orthorhombic KNbO3 ((001) plane strained biaxially by -2.4%) was studied in HSE06 hybrid DFT, where its calculated E_g equals 3.51 eV.
hexagonal BrLi10N3 in P-6m2 was studied in DFT (PBEsol) (remark: without LO-TO splitting), where its maximum zone-center phonon frequency (no LO-TO splitting) equals 707 cm^-1.
Within vdW-DF-C09, monoclinic BiSb2ScSe2Te4 in Pm ((010) plane strained biaxially by +1.5%) is found to have an E_strain of 3.215 meV atom⁻¹ and a ⟨σ_∥⟩ (tension positive) of 1.139 GPa.
Within HISS, monoclinic In6SSe3 in Pm is found to have an average DOS within approximately ±0.4 eV of the Fermi level of 0.152 states/eV per atom and a ΔE_mix vs. R-3m In3Se2 and R-3m In3S2 of 2.716 meV atom⁻¹.
Within r2SCAN meta-GGA, tetragonal Lu4MgN2Ti2Zn in I4/mmm is found to have a cell volume per atom of 18.1 A^3/atom.
Within GFN1-xTB (tight binding), rhombohedral AsB4P2Sb in R3m is found to have a polycrystalline transverse sound velocity of 4.948 km s⁻¹ and a Debye temperature derived from elastic moduli of 685.5 K.
trigonal AsCaMoO6 in P312 was studied in HSE06 hybrid DFT, where its cell volume per atom equals 12.4 A^3/atom.
orthorhombic AlMo5 in Cmmm was studied in WC, where its average DOS within approximately ±0.2 eV of the Fermi level equals 0.813 states/eV per atom.
Within r2SCAN meta-GGA, rhombohedral Au3GeSr2 in R-3m (remark: without LO-TO splitting) is found to have a maximum zone-center phonon frequency (no LO-TO splitting) of 148 cm^-1.
triclinic Al2HgSeTe3 in P1 was studied in DFT-LDA (remark: doubtful: it includes the strain energy of another functional's geometry), where its enthalpy of formation equals -0.42 eV/atom.
Within DFT (PBEsol), tetragonal AuInSn2 in P4/mmm is found to have a cell volume per atom of 23.2 A^3/atom.
tetragonal Cd2SeTe in I-42d (under an applied pressure of 0.5 GPa) was studied in MS1, where its cell volume per atom equals 31.7 A^3/atom.
Within PET-OMat-S (machine-learned potential), PtS in P42/mmc (at 3 GPa) is found to have a lattice thermal conductivity (κ_xx + κ_yy + κ_zz)/3 at 300 K of 59.76 W/(m·K), a lattice contribution to the thermal conductivity normal to the c axis at 300 K of 59.40 W/(m·K), a phonon thermal conductivity along the c-axis at 300 K of 60.49 W/(m·K) and a Tr(κ_L)/3 at 300 K with zero isotopic mass variance of 62.43 W/(m·K).
Within PBEsol0+SOC, SnHg2ZnS4 in I-42m is found to have a lowest ω_opt(Γ) (< 0 if imaginary) of 27.56 cm^-1.
cubic NiY2Zn in Fm-3m was studied in optB88-vdW, where its enthalpy of formation equals -0.39 eV/atom.
Within r²SCAN+D3(BJ), trigonal HfSe2SnTe2 in P-3m1 (-2.4% [0001] uniaxial strain) is found to have an average strain perpendicular to the loading direction of 0.290 %.
orthorhombic CuInS3Sr in Cmcm was studied in DFT (PBEsol), where its m_e* equals 0.19 m₀.
Within r2SCAN meta-GGA, Y3CuZn2 in P4/mmm is found to have an average DOS within approximately ±0.2 eV of the Fermi level of 0.758 states/eV per atom, an orientationally averaged unscreened plasma frequency of 3.898 eV, an intraband plasma frequency ω_p (E ∥ ab) of 4.071 eV, a c-axis unscreened plasma energy of 3.529 eV, a ρ_0λ averaged over transport directions of 14.03 10⁻¹⁶ Ω m² and a bulk resistivity × MFP, basal plane of 13.01 10⁻¹⁶ Ω m².
rhombohedral CNNaO in R-3 was studied in DFT (PBEsol), where its enthalpy of formation equals -0.18 eV/atom.
HfNbV2N4 in P3m1 was studied in SevenNet-l3i5 (machine-learned potential) (remark: doubtful: it relaxed to a cell whose proportions differ from the given one's by over 8%), where its K_0 equals 307 GPa.
Ba3Ti2O6 in I4/mmm was studied in MS-B86bl, where its average DOS within approximately ±0.4 eV of the Fermi level equals 0.368 states/eV per atom.
Within HSE06 hybrid DFT, rhombohedral Cd5Se3Te2 in R3m (-0.75% [0001] uniaxial strain) is found to have a lowest ω_opt(Γ) (< 0 if imaginary) of 22.50 cm^-1.
ZnInGaSe2STe in P1 was studied in WC, where its m_e* equals 0.13 m₀.
Within mBEEF, rhombohedral H6PdPt in R-3 is found to have an average DOS within approximately ±0.2 eV of the Fermi level of 0.120 states/eV per atom.